Sc3SiN2(10-10) surface (P63/mmc, hexagonal)
functional: PBEsol
work function φ: 3.0 eV

NdNiGe2(001) surface (Cmcm, orthorhombic), without spin polarization
functional: r2SCAN
work function φ: 4.0 eV

ThCoGe(001) surface (P4/nmm, tetragonal), without spin polarization
functional: r2SCAN
work function φ: 2.3 eV

Sc2Co2Al(013) surface (Immm, orthorhombic)
functional: r2SCAN
work function φ: 3.6 eV

YPd5P(112) surface (P4/mmm, tetragonal)
functional: r2SCAN
work function φ: 4.4 eV

Fe5Ni(131) surface (Cmmm, orthorhombic)
functional: r2SCAN
work function φ: 4.8 eV

CaZn2Al2(112) surface (I4/mmm, tetragonal)
functional: r²SCAN+rVV10
work function φ: 3.9 eV

La2ZnBi4(113) surface (P-4m2, tetragonal)
functional: r²SCAN+rVV10
work function φ: 4.1 eV

Zr5Al3C (P63/mcm), (11-22) surface
functional: r2SCAN
work function φ: 3.6 eV

Rh2ZrGa(114) surface (I4/mmm, tetragonal)
functional: r2SCAN
work function φ: 3.9 eV

TbTh3 (Pm-3m), (221) surface
functional: r2SCAN
work function φ: 3.3 eV

CuHf4N3(01-18) surface (R-3m, rhombohedral)
functional: r2SCAN
work function φ: 3.0 eV

Sc2AlH2(102) surface (I4/mmm, tetragonal)
functional: r2SCAN
work function φ: 3.7 eV

Ca2Pt8P(0001) surface (P-6m2, hexagonal)
functional: r2SCAN
work function φ: 3.8 eV

BaAu2(20-21) surface (P6/mmm, hexagonal)
functional: r2SCAN
work function φ: 3.2 eV

Sc8Te (I4/mmm), (301) surface
functional: r²SCAN+rVV10
work function φ: 3.7 eV

CaLaIn(11-24) surface (P63/mmc, hexagonal)
functional: r2SCAN
work function φ: 3.0 eV

MnFe3Al2 (Cmmm), (131) surface
functional: r2SCAN
work function φ: 4.6 eV

α-TiPd(110) surface
functional: r2SCAN
work function φ: 4.0 eV

Ta2Mo3Si(10-10) surface (P63/mmc, hexagonal)
functional: r²SCAN+rVV10
work function φ: 4.5 eV

ZrCu6Si2(113) surface (P4/mmm, tetragonal)
functional: r2SCAN
work function φ: 4.5 eV

Co2Sn13(100) surface (P-1, triclinic), without spin polarization
functional: r2SCAN
work function φ: 4.2 eV

Sc3PbB(210) surface (Pm-3m, cubic)
functional: r²SCAN+rVV10
work function φ: 3.6 eV

Mn2CoB2 (Cmmm), (111) surface
functional: r2SCAN
work function φ: 4.8 eV

Sr2NbO4(001) surface (I4/mmm, tetragonal)
functional: r2SCAN
work function φ: 2.1 eV

Zr4SiAs(101) surface (P4/mcc, tetragonal)
functional: r2SCAN
work function φ: 3.3 eV

Rh3SnBi2(310) surface (Cmcm, orthorhombic)
functional: r2SCAN
work function φ: 4.4 eV

La4Mg3Sn(01-18) surface (R-3m, rhombohedral)
functional: r²SCAN+rVV10
work function φ: 3.1 eV

YHf3N4(0001) surface (R-3m, rhombohedral)
functional: r2SCAN
work function φ: 3.6 eV

TiMoTc (Cmcm), (010) surface
functional: r²SCAN+rVV10
work function φ: 4.7 eV

Nb5W4 (I4/mmm), (001) surface
functional: r2SCAN
work function φ: 3.9 eV

BaCuSn2(110) surface (Cmcm, orthorhombic)
functional: r2SCAN
work function φ: 2.7 eV